Computed values

Compound; Symmetry; Method; Remark; Formation energy [eV per atom]
Ti₃VNi₄; P4/mmm; r2SCAN; doubtful: it includes the strain energy of another functional's geometry; -0.24
NbMoSi₂C₄; P3m1; PBEsol; -; 0.15
CsRbH₂Cl₄; I422; MACE-MPA-0 (machine-learned potential); -; -1.42
Sr₃Ca₃SeTeS₄; C2; r2SCAN; -; -2.32
ZrFe₂Sn; Fm3̄m; MS-B86bl; -; -0.29
TlNbF8; Amm2; rSCAN; doubtful: it includes the strain energy of another functional's geometry; -2.69
FeCoPt; Pnma; PET-OMat-S (machine-learned potential); -; -0.10
Cu6Sn; R-3m; LAK; doubtful: it includes the strain energy of another functional's geometry; 0.10
Y₅SeP₄; R3̄m; r2SCAN; -; -1.98
Sc3Al2Ga2N7; R3m; MACE-MPA-0 (machine-learned potential); -; -1.17
Hg₅ZnS₄TeSe; Pm; PET-MAD-S 1.6 (machine-learned potential); -; -0.31
ZrScP₄; P6/mmm; PBEsol; -; -0.53